DFT results

1. La3V2N6 (I4/mmm), (101) slab, 11.4 Å thick layer: HSE06 calculated band gap 0.00 eV
2. Fe3Ga2 (R-3m), (10-11) surface, 6.7 Å film: HSE12 calculated band gap 0.00 eV